DFT results

[rev-vdW-DF2] (11-20)-oriented TiNb3C3 surface (R3m, #160), 7.7 Å slab: density of states within about 0.2 eV of the Fermi energy = 0.685 states/eV per atom
[rev-vdW-DF2] Sn4SeS3 (Cm, #8): calculated density = 5.396 g cm⁻³, ⟨d_NN⟩ = 2.662 angstrom, a = 8.441 angstrom, b lattice parameter = 8.236 angstrom, unit cell dimension c = 6.220 angstrom, cell angle beta (conventional cell) = 112.3 degrees